DFT results

r²SCAN+D3(BJ)-ATM predicts that the (112̄0) surface plane of SrBeSbH (P3m1) (12.6 Å thin film) has an electron affinity of 3.0 eV.
PBEsol gives a sheet of Li2PdI6 an electron affinity of 5.3 eV.
optPBE-vdW predicts that the (101̄1) surface plane of MgZn₂N₂ (P3̄m1) (12.8 Å thin film) has an electron affinity of 3.7 eV.
HSE12 gives the (100) surface of FrAlPo2 (C2/c) (11.2 Å film) an electron affinity of 2.6 eV.
PBEsol gives the (010) surface plane of TiSi₂C₃ (Imm2) (9.6 Å thin film) an electron affinity of 5.4 eV.
HSE06+D3 gives a sheet of HfZrS₂Se₂ (Cm) (thickness of 3 layers) (remark: doubtful: the step to a band edge, which was taken from another method's bands, may not hold here) an electron affinity of 4.9 eV.
TASK gives the (010) surface of Ba2Se3 (P-1) (19.6 Å film) an electron affinity of 1.0 eV.
r2SCAN predicts that the (001) surface plane of Bi₂O₂S (bismuth oxysulfide) (Pnnm) (9.5 Å thin film) has an electron affinity of 4.0 eV.